Simulation summary

amorphous-phase SiO2, one CO molecule, diffusion bottleneck of a single cell, in an Si9O9 ring, centered 2.25 Å from the closest atom of the guest-free glass, closest contact d(C–O) = 2.56 Å
functional: r²SCAN+rVV10
remark: a learned potential made the glass
hopping distance for the barrier crossing: 6.1 Å
maximum net displacement of a glass atom in the jump over the barrier: 0.3 Å
ETS − E(shallower site) for that single hop at coarser settings: 0.82 eV
diffusion barrier of that individual hop from its more stable site, with coarser settings: 1.09 eV